DFT results

With r2SCAN, we obtain for intermetallic RhCd (space group No. 221) a theoretical density of 10.97 g/cm^3, a signed distance to the hull of all other phases (positive above) of 38 meV atom⁻¹, a cohesive energy per atom of 3.35 eV/atom and a density of states at the Fermi energy of 0.60 per eV per atom. Calculations on L12 TiPt3 (space group No. 221) with r2SCAN yield a theoretical density of 17.33 g/cm^3 and a density of states at the Fermi energy of 0.24 per eV per atom.